First-principles data

1. AcCuZr2N4 (Cmcm): r2SCAN shifted to the HSE06 gap refractive index at 589 nm for light polarized along a 3.21, refractive index nb at 589 nm 2.96, refractive index n in the crystallographic c direction at λ = 589 nm 3.24